Computed values

r2SCAN + Boltzmann transport with a constant mean free path predicts that the Zr-Pt compound Zr5Pt3 [P63/mcm] (r2SCAN structure) (remark: this method missed its lab check; may not be converged; so anisotropic that a polycrystal's value can lie far from the mean) has a normal Hall coefficient at 295 K (low field along a, negative for n-type conduction) of 1.16 ×10⁻¹⁰ m³/C, a low-field ordinary RH (295 K, H ∥ c) of 7.90 ×10⁻¹⁰ m³/C and a 295 K ordinary Hall coeff. (low field, avg. over directions, − for electrons, + for holes) of 3.41 ×10⁻¹⁰ m³/C.

transition-state theory on optB88-vdW//r2SCAN+rVV10 (no better than guessing on published processes) gives the initial uptake of Mo(CO)6 after the inhibitor 1-hexyne (100 Pa; a full layer wherever it stays) on adsorbate-free Mo(110) against non-crystalline Si3N4 with 4.3 NH2 and 4.3 NH per square nanometre (precursor at 10 Pa) (remark: r2SCAN+rVV10 missed its lab check on sticking probabilities; first steps on ideal surfaces, not a film's selectivity; one patch of a glass that a learned potential made; the slab has a lower form; this approach missed its lab check on selectivity; uptake on Mo(110) may be too low) an orders of magnitude by which uptake on Mo(110) is faster than on Si3N4 at 150 °C of -58.1, an orders of magnitude by which uptake on Mo(110) is faster than on Si3N4 at 250 °C of -47.6 and an orders of magnitude by which uptake on Mo(110) is faster than on Si3N4 at 350 °C of -40.5.

HSE06 on r2SCAN+rVV10 geometries gives the noncentrosymmetric orthorhombic Pca2₁ polymorph of HfO2 ((111) film at +3% biaxial strain, uniform polarization reversal with oxygen crossing the cation planes, through Pbcm) (remark: not checked against measurements) a polarisation switching barrier of 224.2 meV per formula unit.

CCSD(T)//PBE0-D3(BJ) gives the gas-phase reaction Mg(SiMe3)2 → Mg(SiMe3) + SiMe3 (remark: not checked against measurements) a BDE at 298 K of 228.8 kJ/mol.